Calculated properties

Crystal; Symmetry; Case; Theory; Remark; Result
clean α-Al2O3(0001) surface; -; O atom (bonded to W, and to Al of the surface) of intact adsorbed WOCl4, coverage = 0.73/nm2; PBEsol ΔSCF on r2SCAN+rVV10 geometries; "not checked against measurements; partly dissociated, with a bond stretched by over 18%; at best metastable, as a reacted form is lower; a bond of the surface opens; less sure, as electrons probably drifted into a level that the hole pulls down"; core-level O 1s binding-energy shift (relative to O bonded to W in gaseous WOCl4) -1.39 eV
single H atom inserted into amorphous W64B20N16; -; averaged over cells, tunneling neglected; PBEsol + harmonic transition-state theory on rescaled r2SCAN geometries and vibrations; "not checked against measurements; for H in metallic glasses such barriers are mostly above the measured ones; a learned potential made the glass; may be off by several orders of magnitude"; "log10 of the diffusivity in m²/s (25 °C) -21.6; log10 of the diffusivity in m²/s (100 °C) -18.6; log10 of the diffusivity in m²/s (400 °C) -13.1"
bare Si0.5Ge0.5(100), with buckled dimers (p(2×2)); -; "C atom (in CH3; bonded to 3 H, and to Si of the surface) of reacted GaMe3 (split into C2H6Ga (on Ge) and CH3 (on Si)), coverage 0.82 per nm²"; r2SCAN ΔSCF on r2SCAN+rVV10 geometries; "its lab check passed, but had no case like this; one random arrangement of the alloy; other products may be lower"; core-level C 1s binding energy (from the vacuum level of the adsorbate-free surface, calibrated to one measured line) 288.81 eV
monoclinic Ga2O3; -; nearest-neighbor Be_Ga–Fe_Ga pair, energetically preferred configuration in each charge state; r2SCAN; not checked against measurements; "relaxation volume (charge +1, Fermi level at the valence band top) -8.9 Å³; relaxation volume (charge +1, Fermi level at the conduction band bottom) -1.7 Å³"
layered hexagonal (held flat) ZnO with Na on 16.7% of the cation sites and Y on 16.7% of the cation sites; -; stress-free, one quasi-random Zn32Na8Y8O48 cell; PBEsol; not checked against measurements; "lattice constant a 3.549 Å; lattice constant c 4.566 Å"
amorphous 1:4:1 indium-gallium-zinc oxide; -; "O atom (bonded to 2 Ga and 2 Zn; 2.94 Å from the defect) at interstitial H (charge +1; as a hydroxyl; nearest metals Zn at 2.4 Å, In at 2.7 Å, In at 2.8 Å, Zn at 2.9 Å and Ga at 3.2 Å)"; LAK on r2SCAN geometries; "such values missed their lab check; a learned potential made the glass"; quadrupole coupling C_Q of ¹⁷O -3.30 MHz
zircon-type HfSiO4; -; Va_Si defect, charge +2, spin 2, about Cs symmetry, nucleus: O with 1 Si at 1.65 Å and 2 Hf at 2.15 to 2.25 Å, 2.59 Å from the atom with the most spin; PBEsol on HSE06 geometries; "a lower, rearranged state exists; the state is in doubt"; "isotropic ¹⁷O hyperfine coupling a -3.29 MHz; axial ¹⁷O hyperfine coupling b (A∥ = a + 2b) 5.47 MHz; quadrupole coupling eQVzz/h of ¹⁷O -1.81 MHz; net spin on the atom (in its Voronoi cell) 0.265 electrons"
H transfer to the surface (SiH2I2* → SiHI2* + H*) on the Si-terminated NbSi2(10-12) slab with a preadsorbed Br layer of 6.5 atoms nm⁻²; -; slab area 1.53 × 10⁻¹⁴ cm² per cell; harmonic transition-state theory on RPBE//rev-vdW-DF2; "the surface itself rearranges; the layer rearranges into a higher form than its reference, and a lower one may exist; the barrier may be far too high, as the top wasn't joined to the reactant; no saddle, as the path falls straight to the products"; "log10 of the backward rate constant in s⁻¹ (300 °C, per site at unit coverages) 4.2; log10 of the reaction probability per collision from the gas (300 °C, if the layer doesn't block it) -26.1"
amorphous 2:3:1 indium-gallium-zinc oxide; -; "H atom (neighbours Ga at 1.62 Å (which has 3 O), In at 2.25 Å (5 O); nearest O at 2.54 and 2.78 Å) at an O vacancy holding one H (charge +1; as H on metal; the missing O was bonded to 1 In and 2 Ga; nearest metals Ga at 1.8 Å, In at 2.2 Å, Ga at 2.5 Å, Ga at 3.4 Å and Ga at 3.8 Å)"; LAK on r2SCAN geometries; "such values missed their lab check, which had only other elements; a learned potential made the glass"; "quadrupole coupling C_Q of ²H 0.072 MHz; field-gradient asymmetry η 0.20"
Ce-doped tetragonal ZrO2 (P42/nmc) with 6.25% of the cation sites substituted; -; Zr30Ce2O64 SQS supercell, one configuration, matched to the polar phase's (111) plane at +1% biaxial strain, own lowest-energy orientation; r2SCAN+rVV10; this method missed its lab check; energy relative to the polar Pca21 film 15.9 meV per formula unit
atomic F adsorbed on Al-terminated D023-ZrAl3(110); -; -; detailed balance with unit sticking on rev-vdW-DF2; this method missed its lab check on binding energies; "log10 of the desorption rate constant in s⁻¹ (200 °C) -46.5; log10 of the desorption rate constant in s⁻¹ (300 °C) -35.8; log10 of the desorption rate constant in s⁻¹ (400 °C) -28.3"
Sn2/4H-SiC(0001):H (one H on each top-layer Si); -; best structure from the search, no reaction with the substrate; rev-vdW-DF2; "the same calculation in r2SCAN+rVV10 missed its lab check; the program warned about an electronic state"; binding energy per atom against free atoms (positive if bound) 1.48 eV
one Se atom on free-standing monolayer h-BN with a single B vacancy whose 3 rim atoms are replaced by O; -; -; rev-vdW-DF2 on r2SCAN+rVV10 geometries; barely checked against measurements; "binding energy (at its deepest site, against the free atom, positive if bound) 0.70 eV; energy relative to an adatom on the pristine sheet (at its deepest site) -0.03 eV"
triclinic Ge4SeS3; P-1; Li_Ge defect, ordered alloy, Wyckoff position 2i, coordinated by 3 S at an average distance of 2.44 Å; DD-RSH-CAM; -; "distance from the Li atom to its nearest neighbour, S (charge -1) 2.40 Å; displacement of the Li atom from the lattice site (charge -1) 0.30 Å"
bare bixbyite Y2O3(111); -; recoil ejection of O from the surface, kicked atom O, the highest in the slab, with 3 O-Y bonds to the surface, launched at 25° to the outward surface normal, azimuth random among open directions, cell area 1.94 nm², 0 K; RPBE on r2SCAN geometries; not checked against measurements; frozen-atom removal energy (to take neutral O far away with every atom frozen) 9.03 eV
diamond cubic Si; Fd-3m; S on Si's site next to a vacancy of Si, in its lowest form at each charge; DD-r2SCAN; -; "lowest principal value of the elastic dipole (positive if it expands the crystal) (charge -1, Fermi level at the valence band top) -19.8 eV; middle principal value of the elastic dipole (positive if it expands the crystal) (charge -1, Fermi level at the valence band top) -8.8 eV; highest principal value of the elastic dipole (positive if it expands the crystal) (charge -1, Fermi level at the valence band top) -4.9 eV"
a-Ru36Al54C10; -; rapidly cooled from the liquid state; PBEsol; "some light atoms bonded to each other; not fully relaxed; a learned potential made the glass"; density of states at the Fermi level 0.35 states/(eV atom)
SiO2 on Si0.75Ge0.25(001) pseudomorphic to Si; -; "O atom (bonded to 2 Si at 1.62 to 1.63 Å with an angle of 147°; 2.3 Å from the defect's centre; 4.5 Å into the amorphous SiO2 from the interface) at an O vacancy (charge 0; 5.6 Å into the amorphous SiO2 from the interface) in a stack"; PBEsol ΔSCF on HSE06 geometries; "atoms' shifts narrowly missed their lab check; one small model of the interface; the alloy is an ordered stand-in"; "core-level O 1s binding-energy shift (relative to the same atom without the defect) -0.09 eV; initial-state part of the O 1s shift (relative to the same atom without the defect) 0.15 eV; final-state (screening) part of the O 1s shift (relative to the same atom without the defect) -0.24 eV"
α-cristobalite SiO2(101) with a single-silanol density of 4.9 nm⁻²; -; "reaction Ge-O-H* + ZnEt2 → Ge-O-ZnEt* + C2H6 (next cycle's ligand exchange; following O-H* + GeCl4 → O-GeCl3* + HCl and then O-GeCl3* + H2O → O-GeCl2(OH)* + HCl and then O-GeCl2(OH)* + H2O → O-GeCl(OH)2* + HCl and then O-GeCl(OH)2* + H2O → O-Ge(OH)3* + HCl; the grafted Ge is bonded to one O of the surface), simulation box cross-sectional area: 1.63 nm2"; transition-state theory on r2SCAN+rVV10; this method missed its lab check on barriers; "log10 of the rate constant of crossing the barrier in s⁻¹ (from the adsorbed state, 300 °C) 6.5; log10 of the rate constant of crossing the barrier in s⁻¹ (from the adsorbed state, 400 °C) 7.4"
reaction Ir(C2H4)2(acac)* + O* → Ir(C2H4)2* + CH3C(O)2CHC(CH3)O* on Ir(111) precovered with 7.4 O per nm²; -; 1.61 nm² cell, acac: acetylacetonate; harmonic transition-state theory on rev-vdW-DF2; "this method missed its lab check on clean surfaces' barriers; only an estimate, as no saddle converged; may be too fast, as any rise to the separated fragments isn't counted"; "log10 of the forward rate constant in s⁻¹ (200 °C, per site at unit coverages) -8.6; log10 of the forward rate constant in s⁻¹ (300 °C, per site at unit coverages) -4.4; log10 of the forward rate constant in s⁻¹ (400 °C, per site at unit coverages) -1.5"
clean W(110) surface; -; "Cl atom (in Cl3Si; bonded to Si, and to W of the surface; one of 2 alike) of the adsorbed product of the step SiCl4 → SiCl3* + Cl*, coverage = 0.88/nm2"; r2SCAN ΔSCF on r2SCAN+rVV10 geometries; "not checked against measurements; the product may have lower forms"; "core-level Cl 2p3/2 binding-energy shift (relative to Cl bonded to Si in gaseous SiCl4, after adding the adsorbate-free surface's work function) -2.52 eV; initial-state part of the Cl 2p3/2 shift (relative to Cl bonded to Si in gaseous SiCl4, after adding the adsorbate-free surface's work function) 0.41 eV; final-state (screening) part of the Cl 2p3/2 shift (relative to Cl bonded to Si in gaseous SiCl4, after adding the adsorbate-free surface's work function) -2.93 eV"
cubic Ru-Al compound RuAl; Pm-3m; Ti_Al-H_i pair, CsCl structure, 108-atom host supercell; r2SCAN; -; Ti-H distance (in the most stable configuration found) 1.90 Å
Si2N2O; Cmc21; Co on Si's site, charge -1, spin 2, about C1 symmetry, nucleus: Si with 1 O at 1.63 Å and 3 N at 1.68 to 1.73 Å, 3.01 Å from the atom with the most spin; PBEsol on HSE06 geometries; the isotropic part lacks core polarization; "isotropic ²⁹Si hyperfine coupling a 2.17 MHz; axial ²⁹Si hyperfine coupling b (A∥ = a + 2b) -0.31 MHz"
elementary step SiF3N(CH3)2(ad) → N(CH3)2(ad) + SiF3(ad) on HfSi(210) terminated by Si atoms (axis order b < c < a); -; -; optB88-vdW//rev-vdW-DF2; "the same calculation in rev-vdW-DF2 missed its lab check; DFT didn't follow the whole path"; "activation barrier from the adsorbed reactant 0.45 eV; energy of the transition state relative to the gas-phase reactant -0.56 eV"